1. AgAuI₂In₂N₂ (space group C2): LDA (remark: doubtful: it includes the strain energy of another functional's geometry) mixing energy relative to AgInNI and AuInNI in the I212121 structure -4.437 meV/atom